{"compound": "zinc-blende boron monophosphide", "system": "Ti interstitial (Ti_i), charge +1, 3 unpaired electrons, no free-carrier scattering, 1e20 defects/cm³", "method": "PBEsol (partly with r2SCAN force constants) + T-matrix and Boltzmann transport", "remark": "the same calculation in r2SCAN missed its lab check on dopants that give free carriers; leaves out scattering by the defect's spin or reorientation", "phonon thermal conductivity degradation (T = 300 K) [%]": 61, "defect-induced thermal resistivity at 300 K [m K/kW]": 3.2}
{"compound": "zinc-blende indium monophosphide", "space_group": "F-43m", "system": "Ni interstitial (Ni_i), charge +1, 1 unpaired electron, no free-carrier scattering, 1e20 defects/cm³", "method": "PBEsol (partly with r2SCAN force constants) + T-matrix and Boltzmann transport", "remark": "the same calculation in r2SCAN missed its lab check on dopants that give free carriers; the defect's scattering is probably a little low; leaves out scattering by the defect's spin or reorientation; from a small supercell, whose images affect the defect strongly; sensitive to a small gap between the defect's levels", "phonon thermal conductivity degradation (T = 300 K) [%]": 61, "defect-induced thermal resistivity at 300 K [m K/kW]": 30}
{"compound": "bixbyite In2O3", "space_group": "Ia-3", "system": "B on O's site, charge +5, B relaxed off the site, like an interstitial beside a vacancy, no free-carrier scattering, 1e20 defects/cm³", "method": "r2SCAN + T-matrix and Boltzmann transport", "remark": "this method missed its lab check on dopants that give free carriers; the defect's scattering is probably a little low", "phonon thermal conductivity degradation (T = 300 K) [%]": 36, "defect-induced thermal resistivity at 300 K [m K/kW]": 42}
{"compound": "cubic diamond (carbon)", "system": "substitutional Te dopant (TeC), charge +1, 1 unpaired electron, no free-carrier scattering, 1e20 defects/cm³", "method": "HSE06 (partly with r2SCAN force constants) + T-matrix and Boltzmann transport", "remark": "the same calculation in r2SCAN missed its lab check on dopants that give free carriers; leaves out scattering by the defect's spin or reorientation; from a small supercell, whose images affect the defect strongly", "phonon thermal conductivity degradation (T = 300 K) [%]": 87, "defect-induced thermal resistivity at 300 K [m K/kW]": 2.6}
{"compound": "β-gallium sesquioxide", "space_group": "C2/m", "system": "As interstitial (As_i), charge +5, no free-carrier scattering, 1e20 defects/cm³, averaged over directions", "method": "r2SCAN + T-matrix and Boltzmann transport", "remark": "this method missed its lab check on dopants that give free carriers; the defect's scattering is probably a little low; probably a little high, from the phonon mesh", "phonon thermal conductivity degradation (T = 300 K) [%]": 38, "defect-induced thermal resistivity at 300 K [m K/kW]": 33}
{"compound": "rutile tin(IV) oxide", "system": "Ga replacing Sn (GaSn), charge +1, no free-carrier scattering, 1e20 defects/cm³, averaged over directions", "method": "HSE06 (partly with r2SCAN force constants) + T-matrix and Boltzmann transport", "remark": "the same calculation in r2SCAN missed its lab check on dopants that give free carriers; the defect's scattering is probably a little low", "phonon thermal conductivity degradation (T = 300 K) [%]": 33, "defect-induced thermal resistivity at 300 K [m K/kW]": 10}
{"compound": "3C-carborundum", "system": "Cu replacing C (CuC), charge +2, 1 unpaired electron, no free-carrier scattering, 1e20 defects/cm³", "method": "PBEsol (partly with r2SCAN force constants) + T-matrix and Boltzmann transport", "remark": "the same calculation in r2SCAN missed its lab check on dopants that give free carriers; the defect's scattering is probably a little low; leaves out scattering by the defect's spin or reorientation; may not be converged in the phonon mesh; rough, as its electronic state depends on the k-points; sensitive to a small gap between the defect's levels", "phonon thermal conductivity degradation (T = 300 K) [%]": 72, "defect-induced thermal resistivity at 300 K [m K/kW]": 5.3}
{"compound": "periclase (magnesium monoxide)", "system": "Re replacing Mg (ReMg), charge +2, 3 unpaired electrons, no free-carrier scattering, 1e20 defects/cm³", "method": "PBEsol (partly with r2SCAN force constants) + T-matrix and Boltzmann transport", "remark": "the same calculation in r2SCAN missed its lab check on dopants that give free carriers; the defect's scattering is probably a little low; leaves out scattering by the defect's spin or reorientation", "phonon thermal conductivity degradation (T = 300 K) [%]": 34, "defect-induced thermal resistivity at 300 K [m K/kW]": 9.6}
{"compound": "alpha-aluminum(III) oxide", "system": "Si interstitial (Si_i), charge +2, no free-carrier scattering, 1e20 defects/cm³, averaged over directions", "method": "PBEsol (partly with r2SCAN force constants) + T-matrix and Boltzmann transport", "remark": "the same calculation in r2SCAN missed its lab check on dopants that give free carriers; the defect's scattering is probably a little low", "phonon thermal conductivity degradation (T = 300 K) [%]": 35, "defect-induced thermal resistivity at 300 K [m K/kW]": 15}
{"compound": "zinc-blende indium monoarsenide", "space_group": "F-43m", "system": "Nb replacing In (NbIn), charge +1, 1 unpaired electron, no free-carrier scattering, 1e20 defects/cm³", "method": "r2SCAN + T-matrix and Boltzmann transport", "remark": "this method missed its lab check on dopants that give free carriers; the defect's scattering is probably a little low; leaves out scattering by the defect's spin or reorientation; the host's gap nearly or wholly closes in this functional; sensitive to a small gap between the defect's levels", "phonon thermal conductivity degradation (T = 300 K) [%]": 38, "defect-induced thermal resistivity at 300 K [m K/kW]": 26}
{"compound": "α-gallium mononitride", "system": "Na interstitial (Na_i), charge +1, no free-carrier scattering, 1e20 defects/cm³, averaged over directions", "method": "PBEsol (partly with r2SCAN force constants) + T-matrix and Boltzmann transport", "remark": "the same calculation in r2SCAN missed its lab check on dopants that give free carriers; the defect's scattering is probably a little low", "phonon thermal conductivity degradation (T = 300 K) [%]": 40, "defect-induced thermal resistivity at 300 K [m K/kW]": 3.0}
{"compound": "wurtzite BeO", "space_group": "P63mc", "system": "interstitial B, charge +3, no free-carrier scattering, 1e20 defects/cm³, averaged over directions", "method": "PBEsol (partly with r2SCAN force constants) + T-matrix and Boltzmann transport", "remark": "the same calculation in r2SCAN missed its lab check on dopants that give free carriers; the defect's scattering is probably a little low", "phonon thermal conductivity degradation (T = 300 K) [%]": 58, "defect-induced thermal resistivity at 300 K [m K/kW]": 3.7}
{"compound": "wurtzite aluminium nitride", "space_group": "P6_3mc", "system": "Ru replacing Al (RuAl), charge -2, 3 unpaired electrons, no free-carrier scattering, 1e20 defects/cm³, averaged over directions", "method": "r2SCAN + T-matrix and Boltzmann transport", "remark": "this method missed its lab check on dopants that give free carriers; the defect's scattering is probably a little low; leaves out scattering by the defect's spin or reorientation", "phonon thermal conductivity degradation (T = 300 K) [%]": 69, "defect-induced thermal resistivity at 300 K [m K/kW]": 6.5}
{"compound": "ZnInGaO4", "space_group": "R3m", "system": "As on O's site, ordered model, (1 Ga + 3 Zn)-coordinated O site, charge -1, no free-carrier scattering, 1e20 defects/cm³, averaged over directions", "method": "HSE06 (partly with r2SCAN force constants) + T-matrix and Boltzmann transport", "remark": "the same calculation in r2SCAN missed its lab check on dopants that give free carriers; the defect's scattering is probably a little low; the change in the bonds probably reaches beyond the atoms calculated; the real, disordered material conducts heat much less well; probably a little high, from the phonon mesh", "phonon thermal conductivity degradation (T = 300 K) [%]": 30, "defect-induced thermal resistivity at 300 K [m K/kW]": 17}
{"compound": "zinc-blende GaAs", "space_group": "F-43m", "system": "Ta on Ga's site, charge +1, 1 unpaired electron, no free-carrier scattering, 1e20 defects/cm³", "method": "HSE06 (partly with r2SCAN force constants) + T-matrix and Boltzmann transport", "remark": "the same calculation in r2SCAN missed its lab check on dopants that give free carriers; the defect's scattering is probably a little low; leaves out scattering by the defect's spin or reorientation; from a small supercell, whose images affect the defect strongly; rough, as its distortion may be an artifact of one k-point; the force constants are rough", "phonon thermal conductivity degradation (T = 300 K) [%]": 52, "defect-induced thermal resistivity at 300 K [m K/kW]": 23}
{"compound": "sphalerite zinc telluride", "system": "Sn replacing Zn (SnZn), neutral, Sn relaxed off the site, like an interstitial beside a vacancy, 1e20 defects/cm³", "method": "r2SCAN + T-matrix and Boltzmann transport", "remark": "this method missed its lab check", "phonon thermal conductivity degradation (T = 300 K) [%]": 54, "defect-induced thermal resistivity at 300 K [m K/kW]": 66}